Simulation summary

compound  symmetry  theory  remark  total energy relative to the CaF₂-type structure [meV per atom]
CaF2  P42/mnm  B3PW91  doubtful: it includes the strain energy of another functional's geometry  41.34